Calculated properties

Compound; Symmetry; Theory; Heat of formation [eV atom⁻¹]
BaPt2SnAs; #11; r²SCAN; -0.9
Sc4Pt2Zn5; #10; r²SCAN; -0.6
Y2RuIn; P4/mmm; r²SCAN; -0.5
CsNbMoO6; #143; r²SCAN; -2.5
CaCu6Ga6; #71; r²SCAN; -0.2
C10H10Cl6N2O2U; #2; r2SCAN+rVV10; -0.6
InSn5; #65; r²SCAN; 0.2
CoCu2; #63; r²SCAN; 0.1
PmTeCl; #129; r2SCAN+rVV10; -2.2
C5H11N13O7; #2; r2SCAN+rVV10; -0.2
KNiPuF6; P312; r2SCAN+U; -3.2
Cs3Sm2HoTe6; #12; r2SCAN+rVV10; -1.7
Y6RhCu5; #65; r²SCAN; -0.3
Au8In3Ge2; #12; r²SCAN; 0.0
Li3Sc3TiS8; #166; r²SCAN; -1.9
Cs2ThPu3O12; #12; r²SCAN; -2.8